| Compound | Case | Method | Remark | Thermochemical threshold energy at 0 K [eV] |
|---|---|---|---|---|
| gas-phase negative ion formation via e⁻ + OsOF$_2$ → OsF$_2$ + O⁻ | - | PBE0-D3(BJ)//ωB97X-D3(BJ) | not checked against measurements | 4.02 |
| gas-phase ion-pair formation e⁻ + NEt2 → CH3CHNCH2CH3⁺ + H⁻ + e⁻ | parent molecule: diethylaminyl radical | ωB97M-V//ωB97X-D3(BJ) | not checked against measurements | 9.05 |